Calculated properties

compound, space group, system, theory, remark, result
"hydroxylated rutile SnO2(110), with 4.7 terminal OH and 4.7 bridging OH per nm²", -, "etch step *Sn + *OH + HCl(g) + H2O(g) → *Sn-Cl + H2O(g) + H2O(g) (HCl turning OH into H2O, with H2O as the proton's relay), in-plane cell area of 1.29 nm²", r²SCAN+rVV10, "not checked against measurements; a barrierless path may exist; may be too low, as electrons may enter the slab's coarsely sampled conduction band; sensitive to the slab's thickness", E_act (from an intermediate) 0.62 eV
Fe_Ga+H near the a-SiO2/a-InGaZnO4 interface (model 2), -, "d_int = 4.1 Å (in a-InGaZnO4, from interface #1)", r2SCAN meta-GGA, one site in one model; includes a wider rearrangement of the stack; an unsure charge correction; not checked against measurements, "binding energy versus interstitial H 5.0 Å into amorphous InGaZnO4, positive if bound, p-type limit with EF at the a-InGaZnO4 VBM 0.12 eV"
Au, Fm-3m, "In on Au's site at the coherent twin boundary on (111), relative to its site in the bulk", PBEsol on rescaled r²SCAN geometries (VASP), not checked against measurements, segregation energy in a hexagonally stacked layer 0.0 Å from the fault centre -0.049 eV; E_site at d = 2.4 Å from the fault center (cubic layer) -0.037 eV
α-alumina, -, "N_O-Mg_Al associate, charge 0, spin 1, about C1 symmetry, nucleus: O with 4 Al at 1.85 to 2.01 Å, 2.63 Å from the atom with the most spin", r²SCAN on HSE06 geometries, -, e²qQ/h for ¹⁷O 1.74 MHz; spin density integrated over the atom's Voronoi cell 0.053 electrons
"thermal ALD of Ti5Si3 on Si/Ti-terminated Ti5Si3(0001) from Ti(CH3)2Cp2, then SiHCl3, then H2", -, "doses: 10 Pa for 2 s then 100 Pa for 10 s then 100 Pa for 10 s, with 5 s purges", a mean-field microkinetic model on optB88-vdW//rev-vdW-DF2 (worse than guessing on published processes), "this model missed its lab check; the model has no sink for the precursor's carbon, so any that stays limits growth; some by-products' volatility is assumed; saturation is unsure, as dense layers rebuild the surface; etching; that may be false, as this functional puts deposition too far uphill; the amount may depend on the film's assumed reach", net areal density of Si atoms added per cycle at 300 °C -5.6 atoms/nm²; net areal density of Ti atoms added per cycle at 300 °C -9.4 atoms/nm²
gas-phase dissociative ionization e⁻ + Zn(NMe2) → Zn + NMe2⁺ (rearranged) + 2 e⁻, -, -, r²SCAN-D4//ωB97X-D3(BJ), not checked against measurements, thermodynamic energy threshold E_thr at 0 K 6.42 eV
amorphous oxide of In and Ga in the atomic ratio 2:1, -, "O atom (neighbours Ga at 1.88 Å (which has 4 O), In at 2.11 Å (3 O), In at 2.23 Å (6 O), In at 2.47 Å (6 O); 3.99 Å from the defect) at an O vacancy holding one H (charge 0; as H on metal; the missing O was bonded to 2 In and 2 Ga; nearest metals Ga at 1.9 Å, Ga at 2.1 Å, In at 2.2 Å, In at 2.6 Å and Ga at 3.4 Å)", HSE06 on r²SCAN geometries, a learned potential made the glass; the structure isn't a minimum in HSE06; it may ionize in a larger cell; this form is never the stable one in HSE06, s-orbital spin population in the atom's PAW sphere 0.006 electrons; on-site p spin magnetisation within the PAW radius 0.045 electrons
wurtzite aluminum nitride, -, "W_Al, net magnetization 0 μB (q = +3), 1 μB (q = +2)", DD-r²SCAN, "such barriers missed their lab check, and real ones can be far lower", "hole capture barrier Eb (classical, CCD, initial charge state q = +2) 0.42 eV; Marcus barrier for hole capture in charge state +2 0.40 eV"
C on O's site in a stack of amorphous HfO2 and amorphous SiO2 between TiN(001) electrodes with 1.7 more O per nm², -, "10.6 Å from the electrode's outer plane at interface 1 (with the amorphous HfO2) and 1.6 Å from the boundary between the oxides, in the amorphous HfO2, at a site bonded to 3 Hf, 8.6×10¹³ per cm²", LAK, one site in one model, "charge state q(EF = EF,electrode) -2 e; number of electrons the electrode gains from the defect, from Bader analysis -0.96; Q_Bader(C) -1.98 e"
zinc-blende AlAs, F-43m, "Sc on Al's site, in its lowest form at each charge", HSE06 hybrid DFT, not checked against measurements, "Ω_rel at q = 0 10.9 Å^3; rate of change of formation energy with (001) in-plane biaxial tensile strain at charge 0 -54 meV/%; strain derivative of the defect formation energy under uniaxial tension along [110], charge state 0 -26 meV/%"
the reaction HCOOH* → HCO* + OH* on Mo(110) precovered with 2.3 (EtCp) per nm², -, 1.75 nm² cell, harmonic transition-state theory on RPBE//rev-vdW-DF2, any barrier to entering the layer is left out, "common logarithm of the reaction probability per surface collision from the gas phase at 300 °C, layer blocking not included -9.5"
amorphous In-Ga-Zn-O (In:Ga:Zn = 2:3:1), -, "O atom (bonded to 2 In and 2 Ga; 2.79 Å from the defect) at an O vacancy (charge 0; the missing O was bonded to 1 In and 2 Ga; nearest metals In at 1.6 Å, Ga at 1.8 Å, Ga at 2.1 Å, In at 2.9 Å and In at 3.6 Å)", LAK on r²SCAN geometries, such values missed their lab check; a learned potential made the glass, ¹⁷O NMR quadrupolar coupling parameter C_Q -3.41 MHz
"antiparallel (AP) GaSe-type InS on SnSe2, stacked AbC AccA from bottom to top", -, "bottom-up stacking notation, uppercase anions, strained into a commensurate 1×1 cell", r²SCAN+rVV10, not checked against measurements, vertical separation between the closest atomic planes of neighboring layers 3.112 Å; electrostatic potential difference (vacuum above minus vacuum below) 4.1 mV; interlayer shear mode of rigid layers 14.3 1/cm; rigid-layer breathing mode frequency 26.5 1/cm; bottom-to-top interlayer electron transfer Δn -0.55 ×10¹² cm⁻²
substitutional carbon (C_O) with additional hydrogen near the a-Al2O3/a-InGaZnO4 heterointerface, -, "d_int = 1.2 Å (in a-InGaZnO4, from interface #1)", HSE06 hybrid DFT, one site in one model; a metastable level; the glass itself may hold the carrier; the passivant doesn't stay bonded at the defect; includes a wider rearrangement of the stack; an unsure charge correction; its depth differs with its charge; this method missed its lab check, "ε(+6/+5) − E_VBM, a-InGaZnO4 0.85 eV"
"CdTe:P (F-43m, N_P = 2.3×10²⁰ cm⁻³, 1.56% of Te sites)", -, "non-SOC calculation, ordered array of charge-neutral dopants, undoped r2SCAN+rVV10 cell parameters", r2SCAN meta-GGA, the same calculation in HSE06 missed its lab check, "calculated energy gap change due to doping, between the band edges of host character -0.022 eV"
clean m-WO3(001) surface with an adsorbed Ru_5 cluster, -, not reacted with the substrate, r²SCAN+rVV10, this method missed its lab check; an atom lies within the surface; the flat form isn't level, energy of the non-flat (heaped or upright) geometry referenced to the flat-lying geometry -1.13 eV